Formula	Case	Method	Remark	Result
the reaction CH3OH* → CH3O* + H* on Ir(111)	-	optB88-vdW//rev-vdW-DF2	the same calculation in rev-vdW-DF2 missed its lab check	activation barrier relative to the adsorbed reactant 0.73 eV; energy of the activated complex relative to the reactant in the gas phase 0.01 eV
elementary step COOH* + * → CO* + OH* on tetragonal WSi2(112) with Si termination	-	rev-vdW-DF2	this method missed its lab check	activation barrier relative to the adsorbed reactant 0.81 eV
the reaction N2* → 2 N* on Si-terminated HfSi(210) (axes b < c < a)	-	r2SCAN+rVV10//rev-vdW-DF2	the same calculation in rev-vdW-DF2 missed its lab check	activation barrier relative to the adsorbed reactant 0.77 eV; energy of the activated complex relative to the reactant in the gas phase 0.02 eV
CF2CO* → CFCO* + F* on Ru(0001)	-	RPBE//rev-vdW-DF2	-	activation barrier relative to the adsorbed reactant 0.41 eV; energy of the activated complex relative to the reactant in the gas phase -1.77 eV
reaction Me-amd* → CH3NC(CH3)NCH2* + H* on Al/Rh-terminated RhAl(110)	Me-amd: N,N'-dimethylacetamidinate	rev-vdW-DF2	this method missed its lab check	activation barrier relative to the adsorbed reactant 0.69 eV
reaction ring-C6* → chain-C6* on Al/Ni-terminated NiAl(110)	chain-C6: a chain of bare carbon atoms, ring-C6: a ring of bare carbon atoms	r2SCAN+rVV10//rev-vdW-DF2	the same calculation in rev-vdW-DF2 missed its lab check	activation barrier relative to the adsorbed reactant 0.60 eV
the reaction CCCCC* → CCCC* + C* on Rh(111)	-	optB88-vdW//rev-vdW-DF2	the same calculation in rev-vdW-DF2 missed its lab check	activation barrier relative to the adsorbed reactant 1.17 eV
the reaction CH3C(CH2)NC* → CH3C(CH)NC* + H* on Ni(111)	-	RPBE//rev-vdW-DF2	-	activation barrier relative to the adsorbed reactant 0.38 eV
dissociation of adsorbed SiHI into adsorbed SiH and an adsorbed I atom on Si-terminated IrSi(011) (axes b < a < c)	-	rev-vdW-DF2	this method missed its lab check	activation barrier relative to the adsorbed reactant 0.41 eV
the reaction CH3CCH* → CH2CCH* + H* on Mo(111)	-	RPBE//rev-vdW-DF2	-	activation barrier relative to the adsorbed reactant 0.52 eV; energy of the activated complex relative to the reactant in the gas phase -1.51 eV
reaction TaCp(NH)(CO)* → TaCp(CO)* + NH* on N-terminated ε-TaN(10-11)	-	RPBE//rev-vdW-DF2	the saddle has no imaginary mode on a rigid slab; the barrier may be too low, as DFT didn't follow the whole path	activation barrier relative to the adsorbed reactant 0.32 eV
surface reaction SiF2I2* → SiFI2* + F* on the Si-terminated MnP-type RhSi(011) surface (axes b < a < c)	-	r2SCAN+rVV10//rev-vdW-DF2	the same calculation in rev-vdW-DF2 missed its lab check; the path may rise further; only an estimate, as no saddle converged; further bonds break past the saddle	activation barrier relative to the adsorbed reactant 0.17 eV; energy of the activated complex relative to the reactant in the gas phase -0.56 eV
splitting of chemisorbed CH2C into adsorbed CHC and a hydrogen adatom on Si-terminated CoSi2(111)	-	optB88-vdW//rev-vdW-DF2	the same calculation in rev-vdW-DF2 missed its lab check	activation barrier relative to the adsorbed reactant 1.19 eV
the reaction Mo((CH3)3CN)2(N(CH3)2)(NH3)* → Mo((CH3)3CN)2(NH3)* + N(CH3)2* on Mo/N-terminated β-Mo2N(001)	-	RPBE//rev-vdW-DF2	the program warned about an electronic state; the barrier may be too low, as DFT didn't follow the whole path	activation barrier relative to the adsorbed reactant 0.78 eV
Br loss from MoO2Br* to give MoO2* and Br* on the Si-terminated (10-11) facet of hexagonal-phase MoSi2	-	r2SCAN+rVV10//rev-vdW-DF2	the same calculation in rev-vdW-DF2 missed its lab check	activation barrier relative to the adsorbed reactant 0.63 eV
CH3NCH(a) → CH3NC(a) + H(a) on IrAl(110)-Al/Ir	-	RPBE//rev-vdW-DF2	-	activation barrier relative to the adsorbed reactant 1.17 eV
elementary step C2H5* → CH3CH* + H* on the Al-terminated (110) surface of γ-TiAl	-	RPBE//rev-vdW-DF2	-	activation barrier relative to the adsorbed reactant 1.20 eV
the reaction AlClI2* → AlClI* + I* on Al-terminated Al3Ti(110)	-	RPBE//rev-vdW-DF2	-	activation barrier relative to the adsorbed reactant 0.05 eV; energy of the activated complex relative to the reactant in the gas phase -1.27 eV
CH3C(CH2)CH2(a) → CH3C(CH)CH2(a) + H(a) on TiN(100)-N/Ti	-	rev-vdW-DF2	this method missed its lab check	activation barrier relative to the adsorbed reactant 1.99 eV
the reaction Al(MeCp)I2* → Al(MeCp)I* + I* on Al/Sc-terminated Al3Sc(111)	-	optB88-vdW//rev-vdW-DF2	the same calculation in rev-vdW-DF2 missed its lab check	activation barrier relative to the adsorbed reactant 0.10 eV; energy of the activated complex relative to the reactant in the gas phase -2.48 eV
the reaction CH3C(CH2)N* → CH3CN* + CH2* on Ni/Si-terminated NiSi(111)	-	r2SCAN+rVV10//rev-vdW-DF2	the same calculation in rev-vdW-DF2 missed its lab check; the surface itself rearranges	activation barrier relative to the adsorbed reactant 1.63 eV
the reaction Hf(N(CH3)2)2N* → Hf(N(CH3)2)N* + N(CH3)2* on Hf/N-terminated HfN(100)	-	rev-vdW-DF2	this method missed its lab check; the saddle has no imaginary mode on a rigid slab; the program warned about an electronic state	activation barrier relative to the adsorbed reactant 1.40 eV
fragmentation of surface-bound Al(CH3CH(CH2)CH3)3Cl into Al(CH3CH(CH2)CH3)2Cl and CH3CH(CH2)CH3 adsorbates on the aluminum-terminated (100) face of RuAl	-	RPBE//rev-vdW-DF2	only an estimate, as no saddle converged	activation barrier relative to the adsorbed reactant 0.59 eV
the reaction CH2CHCH2O* → CH2CHCH2* + O* on Cu(111)	-	r2SCAN+rVV10//rev-vdW-DF2	the same calculation in rev-vdW-DF2 missed its lab check	activation barrier relative to the adsorbed reactant 0.86 eV